DFT results

- hexagonal Pt<sub>2</sub>Si<sub>3</sub> (platinum silicide) (space group P6<sub>3</sub>/mmc), (0001)-oriented surface, 6.0 Å slab: DFT (PBE) (remark: doubtful: it includes the strain energy of another functional's geometry) γ<sub>surf</sub> 1.17 J/m2
- rutile vanadium(IV) oxide(100) slab, 11.4 Å slab: PBE+U (remark: doubtful: it includes the strain energy of another functional's geometry) γ<sub>surf</sub> 0.62 J/m2
- rhombohedral Zr<sub>4</sub>C<sub>3</sub>N(11-20) slab (space group R-3m), 6.6 Å slab: r2SCAN meta-GGA (remark: doubtful: it includes the strain energy of another functional's geometry) γ<sub>surf</sub> 3.22 J/m2
- orthorhombic ordered Ge<sub>0.5</sub>Si<sub>0.5</sub>O<sub>2</sub>(110) slab (space group C222<sub>1</sub>), 15.0 Å slab: DFT (PBEsol) γ<sub>surf</sub> 0.96 J/m2
- KLiZnS2 (space group I-4m2), (100) surface, 5.9 Å film: DFT (PBEsol) γ<sub>surf</sub> 0.70 J/m2
- tetragonal Sc-V-Mn-Co compound ScVMnCo(110) slab (space group P4mm), 8.3 Å slab: DFT (PBE) (remark: doubtful: it includes the strain energy of another functional's geometry) γ<sub>surf</sub> 1.96 J/m2
- Au (space group Fm-3m), (001) surface, 10.2 Å film: DFT (PBEsol) γ<sub>surf</sub> 1.18 J/m2; vs expt.: Au (Fm-3m): mean surface energy 1.4 J/m² (solid-vapor)
- TaSiC2 (space group P63mc), (10-10) surface, 8.3 Å film: PET-OMat-S (machine-learned potential) γ<sub>surf</sub> 1.60 J/m2
- HfTiSi2 (space group Pmc21), (010) surface, 5.1 Å film: DFT-LDA (remark: doubtful: it includes the strain energy of another functional's geometry) γ<sub>surf</sub> 2.84 J/m2
- tetragonal Ti<sub>4</sub>CN<sub>3</sub>(110) slab (space group P4/mmm), 6.3 Å slab: DFT (PBEsol) γ<sub>surf</sub> 1.54 J/m2
- tetragonal RbGaF<sub>4</sub> (rubidium gallium fluoride) (space group I-4m2), (100)-oriented surface, 3.7 Å slab: PET-MAD-S 1.6 (machine-learned potential) γ<sub>surf</sub> 0.29 J/m2
- monoclinic Ni-Ag-Cu compound NiAg<sub>2</sub>Cu<sub>3</sub>(100) slab (space group C2/m), 8.0 Å slab: DFT (PBEsol) γ<sub>surf</sub> 1.50 J/m2
- high-temperature lanthanum orthoborate(010) slab, 5.1 Å slab: CHGNet 0.3.0 (machine-learned potential) γ<sub>surf</sub> 0.72 J/m2
- body-centered cubic potassium metal(110) slab, 11.1 Å slab: MACE-MPA-0 (machine-learned potential) γ<sub>surf</sub> 0.06 J/m2; vs expt.: K (bcc, Im-3m): mean surface energy 0.149 J/m²
- monoclinic W<sub>2</sub>MoGe<sub>2</sub>Si<sub>4</sub>(010) slab (space group C2/m), 9.1 Å slab: r2SCAN meta-GGA γ<sub>surf</sub> 2.17 J/m2
- trigonal Sc<sub>2</sub>AlN<sub>3</sub> (scandium aluminum nitride) (space group P-3m1), (10-10)-oriented surface, 5.3 Å slab: vdW-DF (remark: doubtful: it includes the strain energy of another functional's geometry) γ<sub>surf</sub> 2.71 J/m2
- CsCl-type cobalt monosilicide(110) slab (space group Pm-3m), 7.8 Å slab: DFT-LDA (remark: doubtful: it includes the strain energy of another functional's geometry) γ<sub>surf</sub> 1.26 J/m2
- trigonal BeZn<sub>3</sub>S<sub>3</sub>Se(11-20) slab (space group P3m1), 7.5 Å slab: PBE+D3(BJ) (remark: doubtful: it includes the strain energy of another functional's geometry) γ<sub>surf</sub> 0.51 J/m2
- orthorhombic Ni-Fe compound NiFe(100) slab (space group Pmmn), 7.5 Å slab: r2SCAN meta-GGA (remark: doubtful: it includes the strain energy of another functional's geometry) γ<sub>surf</sub> 2.41 J/m2
- tetragonal YInN<sub>2</sub> (yttrium indium nitride) (space group P4/nmm), (100)-oriented surface, 8.6 Å slab: SevenNet-0 (machine-learned potential) γ<sub>surf</sub> 1.54 J/m2
- fcc copper(001) slab, 7.1 Å slab: r2SCAN meta-GGA (remark: doubtful: it includes the strain energy of another functional's geometry) γ<sub>surf</sub> 1.72 J/m2; vs expt.: Cu (Fm-3m): mean surface energy 1.72 J/m² (polycrystal)
- trigonal BeZnO<sub>2</sub> (beryllium zinc oxide) (space group P3m1), (11-20)-oriented surface, 7.4 Å slab: PW91 (remark: doubtful: it includes the strain energy of another functional's geometry) γ<sub>surf</sub> 0.82 J/m2
- monoclinic IrCoGe<sub>2</sub> (iridium cobalt germanide) (space group P2<sub>1</sub>), (100)-oriented surface, 9.5 Å slab: PET-OMat-S (machine-learned potential) γ<sub>surf</sub> 1.33 J/m2
- orthorhombic TiVSi<sub>4</sub> (titanium vanadium silicide) (space group Amm2), (010)-oriented surface, 5.1 Å slab: MACE-MPA-0 (machine-learned potential) γ<sub>surf</sub> 1.91 J/m2